When thallium hafnium bromide in #128 is calculated with r2SCAN+rVV10, the magnetic moment is 0.0 μB/atom.